DFT results

When AlTa$_{4}$C$_{3}$ MAX phase is calculated with PBEsol, the DOS within ~0.4 eV of E$_{F}$ is 0.292 states/eV per atom.

When a neutral iron vacancy in hercynite (Al$_{2}$FeO$_{4}$) (28 atoms per supercell) is calculated with PBEsol (remark: doubtful: the average over energy may be far from the value at the Fermi level itself, and can even change the other way), the DOS within ~0.4 eV of E$_{F}$ is 0.190 states/eV per atom and the spin polarization P close to the Fermi level is -42.77 %.

When Pt substituting for Fe (site 2 of 3) in Fe5Co2Ni3 (space group P2/m) (10% Pt) is calculated with PBEsol, the DOS within ~0.4 eV of E$_{F}$ is 0.975 states/eV per atom, the spin polarization P close to the Fermi level is -30.43 %, the M$_{tot}$ per cell is 32.87 Bohr magnetons and the largest local magnetic moment (spin contribution) is 2.629 Bohr magnetons.

In experiments on Fe3O4 (Fd-3m), the ordered moment is 4 μB (powder, for Fe, 298 K, A (tetrahedral) site, room temperature uncertain). We ran WC on Fe$_{3}$O$_{4}$ (space group Fd$\bar{3}$m) (remark: not the ground state) and found that its DOS within ~0.4 eV of E$_{F}$ is 0.850 states/eV per atom, its spin polarization P close to the Fermi level is -91.62 % and its largest local magnetic moment (spin contribution) is 3.269 Bohr magnetons.

We ran PBE+D3(BJ) on Nb$_{4}$Se$_{7}$Te (space group P3m1) (remark: doubtful) and found that its DOS within ~0.4 eV of E$_{F}$ is 0.736 states/eV per atom.

We ran r²SCAN on O substituting for C (next to 6 Ta) in Ta3Hf2C5 (space group I4/mmm) (20% O) and found that its DOS within ~0.4 eV of E$_{F}$ is 0.381 states/eV per atom.

When a boron-on-carbon substitution (next to 3 Mo and 3 Zr) in MoZr$_{3}$C$_{4}$ (space group R$\bar{3}$m) (dopant: B, 6.25%) is calculated with LDA, the DOS within ~0.4 eV of E$_{F}$ is 0.272 states/eV per atom.

We ran PBEsol on a carbon-on-nitrogen substitution in AlZrN$_{2}$ (space group P$\bar{3}$m1) (dopant: C, 12.5%) and found that its DOS within ~0.4 eV of E$_{F}$ is 0.234 states/eV per atom.

We ran PBE+D3(BJ) on MoS8Ti2W (space group #25) (remark: doubtful: the average over energy may be far from the value at the Fermi level itself, and can even change the other way) and found that its DOS within ~0.4 eV of E$_{F}$ is 0.528 states/eV per atom.

When Ta5Sb2As2 (space group C2/m) is calculated with PBEsol, the DOS within ~0.4 eV of E$_{F}$ is 0.370 states/eV per atom and the mixing energy relative to Ta$_{5}$As$_{4}$ and Ta$_{5}$Sb$_{4}$ in the I4/m structure is -20.01 meV per atom.

We ran LDA on PdWGe (space group P$\bar{6}$2m) and found that its DOS within ~0.4 eV of E$_{F}$ is 0.658 states/eV per atom.

We ran PBEsol on a neutral lithium vacancy (next to 4 Au and 4 Li) in AuLi$_{3}$ (space group Fm$\bar{3}$m) (32 atoms per supercell) and found that its DOS within ~0.4 eV of E$_{F}$ is 0.318 states/eV per atom.

We ran PBEsol on a scandium-on-titanium substitution in TaTiSi$_{4}$ (space group F222) (on 1 of 6 sublattice sites) and found that its DOS within ~0.4 eV of E$_{F}$ is 0.262 states/eV per atom.

We ran r²SCAN on a neutral titanium vacancy (site 1 of 7) in Ti$_{7}$HfSi$_{8}$ (space group Pm) (32 atoms per supercell) and found that its DOS within ~0.4 eV of E$_{F}$ is 0.444 states/eV per atom.

When MoSi (space group P2$_{1}$3) is calculated with PBEsol (remark: doubtful: the average over energy may be far from the value at the Fermi level itself, and can even change the other way), the DOS within ~0.4 eV of E$_{F}$ is 0.651 states/eV per atom.

When a tantalum-on-molybdenum substitution (site 1 of 2) in MoWN$_{2}$ (space group P3m1) (dopant: Ta, 25%) is calculated with PBEsol, the DOS within ~0.4 eV of E$_{F}$ is 0.339 states/eV per atom.

We ran PBE on WK$_{2}$BrCl$_{5}$ (space group I4mm) (remark: doubtful) and found that its DOS within ~0.4 eV of E$_{F}$ is 0.771 states/eV per atom.

We ran r2SCAN+D3(BJ)-ATM on a neutral antimony vacancy (site 1 of 2) in Ga$_{2}$AsSb (space group R3m) (32 atoms per supercell) and found that its DOS within ~0.4 eV of E$_{F}$ is 0.107 states/eV per atom.

When Zr$_{2}$HfCN$_{2}$ (space group P$\bar{3}$m1) is calculated with PBE, the DOS within ~0.4 eV of E$_{F}$ is 0.290 states/eV per atom.

When a neutral tantalum-on-niobium antisite defect in NbTaHf$_{2}$C$_{4}$ (space group P2/m) (32 atoms per supercell) is calculated with SCAN, the DOS within ~0.4 eV of E$_{F}$ is 0.271 states/eV per atom.

We ran LDA on Sb substituting for Si (next to 2 Ge, 1 Ir and 5 Ni) in IrNi3GeSi3 (space group Pm) (8.33% Sb) and found that its DOS within ~0.4 eV of E$_{F}$ is 0.299 states/eV per atom.

We ran PBEsol on neutral hydrogen in an interstitial position in CV$_{2}$ (space group P$\bar{3}$m1) (biaxial ε$_{∥}$ = +2.25% on (0001), 27 atoms/cell) and found that its DOS within ~0.4 eV of E$_{F}$ is 0.608 states/eV per atom.

When Al$_{2}$B$_{2}$P$_{3}$N (space group Imm2) is calculated with PBE+D3(BJ), the DOS within ~0.4 eV of E$_{F}$ is 0.079 states/eV per atom.

When Nb$_{2}$TaC$_{3}$ (space group P2/m) is calculated with PBEsol, the DOS within ~0.4 eV of E$_{F}$ is 0.340 states/eV per atom.